r²SCAN + T-matrix and Boltzmann transport gives a substitutional S dopant in diamond-cubic germanium in #227 (neutral) (remark: this method missed its lab check; rough, as its electronic state depends on the k-points; sensitive to a small gap between the defect's levels) a κ_lat(300 K) at a defect concentration of 1×10¹⁷ cm⁻³ of 60.3 W m-1 K-1, a lattice thermal conductivity κL (300 K, 1e18 defects/cm³) of 59.4 W m-1 K-1, a κL at 300 K with 1 × 10¹⁹ defects/cm³ of 53.0 W m-1 K-1, a 300 K lattice thermal conductivity at a defect density of 1E20 cm-3 of 32.5 W m-1 K-1 and a phonon heat conductivity for 1 × 10²¹ defects per cubic centimeter at 300 K of 11.5 W m-1 K-1.

r²SCAN gives wurtzite Al0.83Sc0.17N with Gd on 4.17% of the cation sites (stress-free, one quasi-random Al38Sc8Gd2N48 cell, uniform polarization reversal through the layered hexagonal structure) (remark: not checked against measurements) a ferroelectric switching barrier of 183.3 meV per formula unit and an energy difference between the reversed and initial states at fixed dopant positions of 0.7 meV per formula unit.

ωB97M-V/SMD//B3LYP-D4 with no outer waters predicts that the aqueous half-reaction [Pt(OH)6]²⁻ + 2 H⁺ + 2 e⁻ ⇌ [Pt(OH)4]²⁻ + 2 H2O (remark: this method missed its lab check; the method's mean absolute error on like measurements is 0.49 V) has a standard-state reduction potential referenced to SHE of 0.84 V.

ωB97M-V/SMD//B3LYP-D4 gives the aqueous cleavage of the Ge-Ge bond of Ge(OGeH3)3-GeH3 (a cluster model of germanium under its native oxide) by OH⁻ (3 further explicit waters, etchant at 1 mol/L, associative path) (remark: this method missed its lab check) an Eel(product complex) − Eel(separated reactants) of -63.5 kJ/mol.

r²SCAN+rVV10 predicts that Co(CO)3(NO) adsorbed on the clean, buckled-dimer Si(100)-p(2×2) surface (coverage 0.85 per nm², intact) (remark: some Bader basins are ill defined) has a net QTAIM charge of the adsorbate of -2.26 e.

optB88-vdW//rev-vdW-DF2 predicts that the CH2CHC(O)CCHC + O → CHCHC(O)CCHC + OH reaction with all species adsorbed on Mo(110) (remark: not checked against measurements) has a ΔE of reaction with adsorbates at infinite separation of 0.64 eV.

r²SCAN predicts that interstitial H (charge 0; as H on metal; nearest metals In at 2.3 Å, In at 2.5 Å, In at 2.6 Å, Ga at 2.7 Å and In at 2.8 Å) in amorphous InGaZnO4 of low density (4.75 g/cm³) (remark: not checked against measurements; a learned potential made the glass; the structure isn't a minimum in HSE06; this form is never the stable one in HSE06) has an rms EPR linewidth ΔB_rms (whole pattern, In, Ga and H hyperfine structure) of 35.9 mT, an overall ESR hyperfine broadening from In, Ga and H nuclei (standard deviation σ, single dominant nucleus excluded) of 27.9 mT and an unpaired-spin participation ratio relative to the cell size (about 170 atoms) of 0.026.

rev-vdW-DF2 predicts that the N adatom on the mixed Al/Sc-terminated Al3Sc(111) surface (1.1 N atoms/nm², most stable site) has a signed vertical distance of N above the clean slab's top atoms of 0.73 Å, a distance between N and the closest Al atom of 1.83 Å, a distance between N and the closest Sc atom of 1.97 Å and a Bader charge on N of -2.05 e.

transition-state theory on rev-vdW-DF2//r²SCAN+rVV10 gives the reaction O-H* + WCl5 → O-WCl4* + HCl at a full inhibitor layer of acetylacetone (enol) (bound by Hacac + OH* → C5H7O2* + H2O; 3.6 per nm²) on amorphous Al2O3 with 7.2 OH per nm² (1.11 nm² cell, gas at 10 Pa) (remark: not checked against measurements; a surface atom is drawn up, over an unknown barrier; an unconfirmed saddle; one patch of a glass that a learned potential made; the slab has a lower form; with estimated vibrations) a log10(r_net / s⁻¹) per site at 250 °C, competing reactions neglected of -10.4, a log10(r_net / s⁻¹) per site at 400 °C, competing reactions neglected of -8.3 and a log10(r_net / s⁻¹) per site at 550 °C, competing reactions neglected of -6.9.

r²SCAN-D4/SMD//B3LYP-D4 gives the aqueous cleavage of the Si-C bond of SiF3-CH3 (a cluster model of a low-k organosilicate) by OH⁻ (6 further explicit waters, etchant at 1 mol/L, an alternative to the lowest path found, associative path) (remark: this method missed its lab check) a ΔG‡(25 °C, largest rise from reactants or any earlier minimum) of 130.6 kJ/mol.

ωB97M-V//ωB97X-D3(BJ) predicts that gaseous VCl3(NMe2) (name: trichloro(dimethylamido)vanadium) (remark: not checked against measurements; spin-contaminated) has an ionization energy without geometry relaxation of 8.83 eV and a vertical detachment energy (VDE) of the anion of 3.52 eV.

RPBE gives HfO2 (hafnium oxide) in #14 (baddeleyite structure, axes a < b < c, β = 100°, in biaxial tension in (100), equal strains in the plane, free along its normal) (remark: not checked against measurements; the functionals may not fail in the same way) a first-peak true stress of the perfect crystal in biaxial tension of 8.34 GPa and an in-plane equibiaxial strain ΔL/L0 at the stress peak of 3 %.